Computed values

Bi₂Te₃ (bismuth telluride) (C2/m, #12) by DFT-r2SCAN -> r2SCAN Eg w/o SOC 0.73 eV; vs lab value: Bi2Te3 (phase not stated): band gap 0.13 eV (single crystal, 298 K, indirect, from absorption edge shape, optical transmission)
La₅FeRe₃O₁₆ (lanthanum iron rhenium oxide) (P1̄, #2) by r2SCAN+U shifted to the HSE06 gap -> n(589 nm) at 44° from the a axis 2.21, refractive index at 589 nm for light polarized at 39° to b 2.81, n (λ = 589 nm, E at 27° to c) 3.02
CsGaHP₃O₁₀ (Pca2₁, #29) by r2SCAN + SOC -> hole-band spin splitting 0.00 meV, SOC-induced conduction-band spin splitting 0.00 meV
Ca₂Pt₄SnSi₃ (calcium platinum tin silicide) (P4̄m2, #115) by DFT-r2SCAN -> electronic density of states N(EF) with SO coupling 0.38 per eV per atom
antiperovskite Y₃InC by DFT-r2SCAN -> modulus of elasticity in shear 70.0 GPa, elastic modulus 164 GPa, Poisson ratio 0.17, ρ_calc 5.49 g/cm³, incompressibility K 83.1 GPa, universal anisotropic index 0.02
K₂TlCeBr₆ (potassium thallium cerium bromide) (P2₁/c, #14) by r2SCAN+U -> absolute difference between majority- and minority-spin VBM energies 0.95 eV, conduction band edge splitting ΔEc between spin channels 0.86 eV
CuHgZrI6 (Cm) by r2SCAN+rVV10 -> ΔEf -0.62 eV atom⁻¹
Sc₆NS₂ (P2₁/c, #14) by DFT-r2SCAN -> (ρλ)_max (worst transport axis) 44.1 ×10⁻¹⁶ Ω m²
Y₇FeBr₁₂ (yttrium iron bromide) (P1̄, #2) by r2SCAN+rVV10 -> electron effective mass 5.80 m0
Y₄Cu₆MnS₁₀ (yttrium copper manganese sulfide) (P1̄, #2) by DFT-HSE06 -> theoretical VBM–CBM gap 2.41 eV
Rb₂Ge₂S₅ (C2/c, #15) by DFT-HSE06 -> theoretical direct gap Eg^dir 3.58 eV, theoretical band-gap energy (incl. SOC) 3.58 eV
intermetallic BaPt₅ (P6/mmm, #191) by DFT-r2SCAN -> imaginary dielectric function ε2 (interband only) at 3 eV 11, imaginary dielectric function ε2 (interband only) at 5 eV 6.2
intermetallic SrScMg₂In₄ (R3̄m, #166) by DFT-r2SCAN -> DOS at the Fermi level 0.42 per eV per atom
AgMoAsO₆ (P3̄1c, #163) by DFT-HSE06 -> theoretical VBM–CBM gap 1.02 eV
Y₃In₃ZrTe₈ (yttrium indium zirconium telluride) (R3̄m, #166) by r2SCAN+rVV10 -> incompressibility 29 GPa
Na2TiO3 (C2/c) by DFT-r2SCAN -> electron effective mass at 2° from the c axis 2.1 m0, electron effective mass at 2° from the normal to the bc plane 3.8 m0, b-axis electron effective mass 4.4 m0